First-principles data

LiH (Fm$\bar{3}$m, #225) (at the r2SCAN geometry) was studied in QSGW, where its theoretical minimum direct band gap equals 6.39 eV.